Within PET-OMat-S (machine-learned potential), IrGe$_{2}$ (#225) is found to have a longitudinal speed of sound in a polycrystal of 3.888 km/s, a transverse speed of sound in a polycrystal of 0.921 km/s and an elastic Debye temperature of 119.9 K.

Within LDA, SrMgIn2 (Fm-3m) is found to have a longitudinal speed of sound in a polycrystal of 3.316 km/s, a transverse speed of sound in a polycrystal of 1.639 km/s and an elastic Debye temperature of 185.9 K.

MgSc$_{3}$N (#221) was studied in PET-OMAD-S (machine-learned potential), where its longitudinal speed of sound in a polycrystal equals 7.328 km/s, its transverse speed of sound in a polycrystal equals 4.313 km/s and its elastic Debye temperature equals 546.1 K.

Within PBEsol, Nb$_{3}$Ta$_{2}$Mo (#38) is found to have a longitudinal speed of sound in a polycrystal of 4.739 km/s, a transverse speed of sound in a polycrystal of 1.991 km/s and an elastic Debye temperature of 260.1 K.